Simulation summary

ordered Na0.75Li0.25S in P-3m1 (under biaxial strain of +1.2% in the (0001) plane) was studied in DFT (PBEsol), where its length of lattice vector a equals 4.427 Å, its lattice constant c equals 9.734 Å, its crystal density equals 2.052 g/cm3, its mean nearest-neighbour distance equals 2.500 Å, its smallest first-neighbour distance of sodium equals 2.776 Å and its longest Na–neighbour distance in the first coordination sphere equals 2.937 Å.

SrPbTi2O6 in P4/mmm was studied in DFT (PBEsol), where its length of lattice vector a equals 3.904 Å, its lattice constant c equals 7.815 Å, its crystal density equals 6.782 g/cm3, its mean nearest-neighbour distance equals 2.109 Å, its smallest first-neighbour distance of lead equals 2.761 Å and its longest Pb–neighbour distance in the first coordination sphere equals 2.792 Å.

Within DFT (PBEsol), Ti2Nb2VN5 in I4mm is found to have a length of lattice vector a of 3.014 Å, a lattice constant c of 21.35 Å, a crystal density of 6.894 g/cm3 and a mean nearest-neighbour distance of 2.088 Å.

Within DFT (PBEsol), Co2AgAu in P-6m2 (under uniaxial strain of +0.75% in the [1-100] direction) is found to have a length of lattice vector a of 2.724 Å, a lattice constant c of 17.55 Å, a crystal density of 12.52 g/cm3, a mean nearest-neighbour distance of 2.691 Å, a smallest first-neighbour distance of cobalt of 2.686 Å and a longest Co–neighbour distance in the first coordination sphere of 2.724 Å.